First-principles data

Q: What does rev-vdW-DF2 give for the reaction Mo(PhEt)2* → Mo(cyclo[C(CHCH3)CHCHCHCHCH])(PhEt)* + H* on Mo(110) precovered with 9.1 O per nm² (1.75 nm² cell, PhEt: ethylbenzene) (remark: this method puts whole depositions too far uphill; includes a transfer of charge that depends on the cell, and is probably overstated)?
A: The reaction energy for separately adsorbed reactants and products is -1.73 eV.

Q: What does optB88-vdW//r²SCAN+rVV10 give for the reaction Ru(dmbd)(CO)3 → Ru(dmbd)(CO)2* + CO* (Ru(dmbd)(CO)3 = tricarbonyl(2,3-dimethylbutadiene)ruthenium) on bare Ru(0001) slab (lateral cell area: 1.01 nm²) (remark: not checked against measurements)?
A: The reaction energy from the separated reactants to the adsorbed products, with the surface annealed is -3.80 eV.